Formula	Symmetry	Functional	Remark	net magnetic moment μ [μB per atom]
Mg12Se13Te13Tl2Zn12	R3, No. 146	HSEsol	-	0.00
BaHfN2	P4/nmm, No. 129	r²SCAN+rVV10	-	0.00
NaLiSrGeO4	I-4	hybrid DFT (HSE06)	-	0.00
F2Ge4Se7	C2, No. 5	r²SCAN+rVV10	-	0.00
B6N4TeZr8	P-6m2, No. 187	DFT (r2SCAN)	-	0.00
As3Ge4Ru3	R-3m, No. 166	DFT (r2SCAN)	-	0.00
Nb6S14Si	P1, No. 1	r²SCAN+rVV10	-	0.00
NNi3Pt	Pm-3m, No. 221	DFT (r2SCAN)	-	0.31
Cu3O19Ta6W	P63/m, No. 176	DFT (r2SCAN)	-	0.00
N2NaTa	Pmmn, No. 59	r²SCAN+rVV10	-	0.00
Ag4Br3Cl5Zn2	P-43m, No. 215	DFT (r2SCAN)	-	0.00
Hf3Hg2N5PbSc3	R3m, No. 160	DFT (PBEsol)	-	0.00
Rb5Al4Si4	Cmmm	DFT (PBEsol)	-	0.00
CoMn3MoN5	Cmc21, No. 36	DFT (r2SCAN)	-	0.00
C3PbSnTa2Zr2	P3m1, No. 156	DFT (r2SCAN)	-	0.00
O6SnTi2	P-31m, No. 162	DFT (PBEsol)	-	0.00
Cu3O4	C2/m, No. 12	r²SCAN+U+rVV10	the magnetic order is undecided	0.14
AsPd3	Pnma, No. 62	hybrid DFT (HSE06)	-	0.00
B2KO6TlZn2	P-1, No. 2	DFT (r2SCAN)	-	0.00
La5O13Si3	P63/m, No. 176	DFT (r2SCAN)	-	0.00
HfRuSb	F-43m, No. 216	DFT (r2SCAN)	-	0.00
Be9N8Sc2	P63/mmc, No. 194	DFT (r2SCAN)	-	0.00
O15Rb4U5	P4/mmm, No. 123	DFT (r2SCAN)	-	0.04
C7NTi8	Fm-3m, No. 225	DFT (r2SCAN)	-	0.00
O9Rb2Si4	P-1, No. 2	MS2	-	0.00
GeSSe	P-1, No. 2	r²SCAN+D4	-	0.00
ordered In0.5Ga0.5F2	Pnma, No. 62	r²SCANh	-	0.00
ordered Mg0.6Zn0.4O	C2/m, No. 12	DFT (r2SCAN)	-	0.00
Al24Ge5O48Tc	P2/m, No. 10	PBE0	the magnetic order is undecided	0.04
Cu2CdSiSe4	I-42m	DFT (r2SCAN)	-	0.00
Ga3LiMo2	P4132, No. 213	DFT (r2SCAN)	-	0.00
Co4CsCu3Ge2O12	Amm2, No. 38	r²SCAN+U	-	0.00